Simulation summary

Crystal	Space group	System	Functional	Remark	Ionization potential (IP) [eV]
Ga2In3PSb4(11-20)	R3m	8.8 Å slab	HSEsol	doubtful: this k-mesh is coarse for a metal	5.06